Computed values

* Ti2CN (I41/amd), osmium interstitial (Os_i), alloy with ordered site occupancies: r2SCAN meta-GGA Bader charge on Os 0.16 e, μ(Os) 0 μ_B, V_rel 26.3 Å^3, d_min(Os-N) 1.92 angstrom, d_min(Os-C) 1.92 angstrom, d_min(Os-Ti) 2.10 angstrom